{"compound": "MoNiSrBaO6", "space_group": "F-43m", "method": "DFT (LDA)", "remark": "doubtful: it includes the strain energy of another functional's geometry", "energy of mixing from Ba2NiMoO6 and Sr2NiMoO6 in the Fm-3m structure [meV/atom]": 7.594}